At the optPBE-vdW level, hexagonal Al₃NiPt₂Hf₃(101̄0) surface (P6̄2m) (12.2 Å thick film) (remark: doubtful: it includes the strain energy of another functional's geometry) shows a surface energy of 2.11 J/m2.

According to HSE06, tetragonal MoVTa₄ (I4/mmm) has a bulk modulus of 213 GPa.

According to PBEsol, monoclinic Al₁₀AsP₇Sb₂ (Pm) has a mean distance from As to its 6 nearest neighbours of 2.584 Å and a mean distance from P to its 6 nearest neighbours of 2.522 Å.

At the r2SCAN+D3(BJ) level, monoclinic VFrTe₂(001) surface (C2/c) (8.5 Å thick film) shows an ionization potential of 4.19 eV.

According to PBEsol, monoclinic Ni₅Pd₂Co₂(100) surface (C2/m) (15.4 Å thick film) has a density of states within about 0.2 eV of the Fermi level of 1.335 states/eV per atom, a spin polarisation near the Fermi level of -76.59 % and a largest spin moment on one atom of 2.102 μB.

According to r2SCAN, the (110) surface of TaPt8 (I4/mmm) (17.7 Å film) has a mean distance to the nearest neighbour of 2.719 Å, a distance between the film's outermost nuclei of 15.76 Å and a shortest distance between two atoms of 2.663 Å.

According to r2SCAN, the (001) surface of SrCo4Ge6 (I-42m) (8.5 Å film) has an ionization potential of 4.32 eV.

At the PBEsol level, monoclinic Ga₂MnO₄ (C2/m) (remark: not the ground state) shows a magnetic moment of 0.71 μB/atom.